PBE+D3 run on Bi₃Se₂S (P3̄m1, trigonal) (remark: doubtful: it includes the strain energy of another functional's geometry) finished: energy of formation = -0.19 eV/atom
PET-MAD-S 1.6 (machine-learned potential) run on fresnoite (Ba₂TiSi₂O₈), under biaxial strain of -2.25% in the (100) plane finished: energy relative to the unstrained cell = 6.581 meV/atom, mean in-plane stress, positive in tension = -3.259 GPa
PBE run on Nd₃MnPt₅ (R3̄, rhombohedral) finished: energy of formation = -0.89 eV/atom
PET-MAD-S 1.6 (machine-learned potential) run on CsTi2CP (P4mm) finished: lowest optical phonon at the zone centre (negative if imaginary) = 62.90 cm⁻¹
TASK run on rock salt MgS finished: calculated band gap = 5.13 eV
PBEsol run on GeSi7 (Cm) (remark: doubtful) finished: mean electron mass = 0.26 m_e
LDA run on SnGeSi2O8 (Imm2), +2% biaxial strain in the (010) plane, other dimensions held finished: hole mass (harmonic mean over directions) = 1.306 m_e
LDA run on HfVSSe₃, free-standing 2D crystal finished: calculated band gap = 0.00 eV
PET-OMAD-S (machine-learned potential) run on PbHgSTe (R3m, rhombohedral) (remark: without LO-TO splitting) finished: top optical phonon = 190 cm-1
LDA run on TiO₂ (P4₂/mnm, tetragonal), at the lattice parameters of SnO₂ finished: hole mass (harmonic mean over directions) = 2.504 m_e; vs experiment: unstrained TiO2 (anatase, I41/amd): hole mass = 0.8 m_e
PBE run on ordered Ta₂Se₀.₅Te₀.₅, free-standing 2D crystal finished: mean distance to the nearest neighbour = 2.820 Å, height between the outermost atoms = 7.534 Å, lattice constant a = 3.423 Å, mean distance from the Te site to its 5 nearest neighbours = 2.948 Å
HSE06 run on Ca₂Sc₂CAs₂ (P6̄m2, hexagonal), uniaxial [0001] strain of +3.6%, laterally clamped finished: calculated band gap = 0.00 eV
PBEsol run on LaWAs₃ (R3̄c, rhombohedral) finished: lattice constant a = 7.234 Å, lattice constant c = 14.70 Å, density = 8.191 g/cm³, mean distance to the nearest neighbour = 2.598 Å
PBE+D3(BJ) run on ordered MoS₀.₇₅Se₁.₂₅ (Pm, monoclinic) finished: lattice constant a = 5.585 Å, lattice constant b = 3.228 Å, lattice constant c = 12.57 Å, density = 6.411 g/cm³, mean distance to the nearest neighbour = 2.452 Å, β of the conventional cell = 90.46 °
r²SCAN+rVV10 run on Mn3Ni2Si (Fd-3m), +1.5% biaxial strain in the (001) plane, other dimensions held finished: density of states within about 0.4 eV of the Fermi level = 0.368 states/eV per atom, spin polarisation near the Fermi level = 8.76 %, largest spin moment on one atom = 3.649 μB
PBE run on ordered Ga₀.₅Al₀.₅Bi (P4̄m2, tetragonal), +1% strain applied along the [001] axis finished: energy relative to the unstrained cell = 0.409 meV/atom, uniaxial stress, positive in tension = 0.358 GPa